DFT results

Compound & Case & Functional & Remark & Result \\
\hline
amorphous In-Ga-O with In:Ga = 1:2 & Ga atom (bonded to 4 O at 1.81 to 1.91 Å) (the higher in coupling of 2 such), pristine structure from quench run 4 & r²SCAN & such values missed their lab check; a learned potential made the glass & ⁷¹Ga quadrupolar coupling constant C_Q 18.7 MHz; ηQ 0.78 \\
am-Ga2O3 & Ga atom (bonded to 5 O; 3.04 Å from the defect) at an O vacancy (charge +2; the missing O was bonded to 3 Ga; nearest metals Ga at 2.4 Å, Ga at 2.7 Å, Ga at 2.8 Å, Ga at 3.0 Å and Ga at 3.0 Å) & HSE06 on r2SCAN geometries & such values missed their lab check; a learned potential made the glass & ⁷¹Ga quadrupolar coupling constant C_Q -18.3 MHz \\
amorphous Ga-Zn oxide (Ga:Zn = 1:1) & Ga atom (bonded to 4 O; 3.07 Å from the defect) at an O vacancy holding two H (charge 0; as two H on metals; the missing O was bonded to 2 Ga and 1 Zn; nearest metals Ga at 1.8 Å, Zn at 2.0 Å, Zn at 3.0 Å, Zn at 3.1 Å and Ga at 3.2 Å) & LAK on r2SCAN geometries & such values missed their lab check; a learned potential made the glass; includes a lasting rearrangement of the glass & ⁷¹Ga quadrupolar coupling constant C_Q 18.0 MHz \\
amorphous In-Ga-Zn oxide (In:Ga:Zn = 1:4:1) & Ga atom (bonded to 5 O; 3.64 Å from the defect) (the lower in coupling of 2 such) at interstitial H (charge +1; as a hydroxyl; nearest metals Ga at 2.4 Å, Ga at 2.4 Å, Ga at 2.8 Å, Zn at 2.9 Å and Ga at 3.0 Å) & LAK on r2SCAN geometries & such values missed their lab check; a learned potential made the glass & ⁷¹Ga quadrupolar coupling constant C_Q -18.5 MHz \\
amorphous Ga-Zn-O with Ga:Zn = 5:1 & Ga atom (bonded to 4 O; 3.50 Å from the defect) at an O vacancy (charge 0; the missing O was bonded to 2 Ga and 1 Zn; nearest metals Ga at 1.6 Å, Ga at 1.7 Å, Zn at 2.6 Å, Ga at 3.0 Å and Ga at 3.3 Å) & r²SCAN & such values missed their lab check; a learned potential made the glass & ⁷¹Ga quadrupolar coupling constant C_Q -7.7 MHz; ηQ 0.81 \\
amorphous 5:1:6 indium-gallium-zinc oxide & Ga atom (neighbours O at 1.82, 1.87 and 1.92 Å; H at 1.62 Å; nearest metal In at 2.96 Å; 1.62 Å from the defect) at an O vacancy holding one H (charge +1; as H on metal; the missing O was bonded to 3 In and 1 Ga; nearest metals Ga at 1.7 Å, In at 2.4 Å, In at 2.4 Å, In at 2.8 Å and Zn at 3.5 Å) & LAK on r2SCAN geometries & such values missed their lab check; a learned potential made the glass & ⁷¹Ga quadrupolar coupling constant C_Q 18.1 MHz; ηQ 0.76 \\
amorphous Ga-Zn-O with Ga:Zn = 1:2 & Ga atom (bonded to 4 O at 1.80 to 1.88 Å) (the highest in coupling of 3 such), pristine structure from quench run 4 & r²SCAN & such values missed their lab check; a learned potential made the glass & ⁷¹Ga quadrupolar coupling constant C_Q 18.0 MHz; ηQ 0.45 \\
amorphous In-Ga-O with In:Ga = 1:5 & Ga atom (bonded to 4 O; 2.66 Å from the defect) at an O vacancy holding two H (charge 0; as two H on metals; the missing O was bonded to 3 Ga; nearest metals Ga at 1.9 Å, Ga at 1.9 Å, Ga at 2.1 Å, Ga at 3.1 Å and Ga at 3.6 Å) & HSE06 on r2SCAN geometries & such values missed their lab check; a learned potential made the glass & ⁷¹Ga quadrupolar coupling constant C_Q -16.1 MHz \\